First-principles data

DFT (PBEsol) predicts that a pseudomorphic Co overlayer on Ru(0001) at 1 ML coverage (remark: the added element's arrangement is assumed) has a d-band center ε_d (top-layer Co, vs. E_F) of -1.24 eV.